1. AuCa<sub>2</sub>N [R3m]: WC conduction-band effective mass 0.18 mₑ
2. AuInSb [P4/nmm]: r²SCAN calculated band-gap energy 0.00 eV
3. LaLiS<sub>2</sub> [I4<sub>1</sub>/amd]: r²SCAN conduction-band effective mass 0.70 mₑ
4. NaBa2AgBr6 [R3]: GGA-PBEsol conduction-band effective mass 0.35 mₑ
5. Bi<sub>2</sub>Se<sub>6</sub>Sr<sub>3</sub> [R-3m], [1-100] axis strained uniaxially by -1%: MACE-MPA-0+D3(BJ) (machine-learned potential) softest optical mode frequency at q = 0 (negative if unstable) 26.55 cm⁻¹
6. Ru2AlSi [Fm-3m], +0.5% uniaxial strain along [110]: PET-OMat-S (machine-learned potential) total energy per atom referenced to zero strain 0.271 meV per atom, tension-positive uniaxial stress 1.350 GPa
7. Zr5VC6 [P-3m1]: r²SCAN DOS near E<sub>F</sub> (about ±0.4 eV) 0.250 states/eV per atom
8. MgAl2TiO6 [R3]: r²SCAN (remark: without LO-TO splitting) top zone-centre optical mode 729 cm⁻¹